Calculated properties

At the r2SCAN level, Al4B3P3As4 (space group R3m, No. 160) shows a hole mass (harmonic mean over directions) of 0.295 m_e.

According to vdW-DF-cx, HfZr2S6 (space group C2/m, No. 12) has a hole mass (harmonic mean over directions) of 0.772 m_e.

At the HLE17 level, CsZnIrCl6 (space group P312, No. 149) (remark: doubtful) shows a hole mass (harmonic mean over directions) of 4.031 m_e.

According to rSCAN, BaLa2FeO6 (space group R-3, No. 148) (remark: doubtful) has a hole mass (harmonic mean over directions) of 6.205 m_e.

According to r2SCAN+rVV10, CO2 (space group Pnma, No. 62) has a hole mass (harmonic mean over directions) of 3.528 m_e.

According to mBEEF, C6H28N6S6Ge2 (space group P-1, No. 2) (remark: doubtful) has a hole mass (harmonic mean over directions) of 7.901 m_e.

According to r2SCAN, Rb3SiH7 (space group P4/mbm, No. 127) (on the lattice of K3SiH7) has a hole mass (harmonic mean over directions) of 0.840 m_e.

At the r2SCAN level, ordered HfS0.2Se1.8 (space group P3m1, No. 156) shows a hole mass (harmonic mean over directions) of 0.292 m_e.